{"formula": "bixbyite Y2O3", "case": "Ta_{Y} (site 1 of 2), on 1 of 16 sublattice sites", "xc": "PBEsol", "remark": "doubtful: the cell isn't fully relaxed", "total magnetization of the cell [Bohr magnetons]": 0.593, "maximum local spin moment [Bohr magnetons]": 0.386}
{"formula": "Ga5N2As2Sb", "sg": "Cm", "xc": "PET-OMAD-S (machine-learned potential)", "heat of formation [eV atom⁻¹]": -0.1}